Computed values

At the HSE06 on r2SCAN geometries level, an O atom (bonded to 3 In and 1 Ga; 3.96 Å from the defect) at an O vacancy with one H 2.1 Å away (charge -1; as H on metal; the missing O was bonded to 3 In; the metals nearest to the vacant site are In at 1.8 Å, In at 2.1 Å, In at 2.5 Å, In at 3.7 Å and In at 3.7 Å) in a-In–Ga–Zn–O with cation ratio In:Ga:Zn = 3:1:2 (remark: such values missed their lab check; a learned potential made the glass; the structure isn't a minimum in HSE06; it may ionize in a larger cell; metals trap two of the electrons, and in HSE06 such forms are almost never as stable as charge +1) shows a nuclear quadrupole coupling constant C_Q of ¹⁷O of -2.23 MHz. According to RPBE, Y migration along the Σ5 (210)[001] symmetric tilt grain boundary in fcc Rh (remark: the same calculation in r2SCAN missed its lab check; may depend on the cell's width) has an Em of the substitutional Y–Rh vacancy pair along [12̄0] of 3.39 eV and an Y interstitial/interstitialcy migration energy, [001] direction of 2.10 eV.